DFT results

Formula; Symmetry; Method; Formation energy [eV per atom]
Ba4SSe3; P4/mmm; DFT-PBEsol; -2.09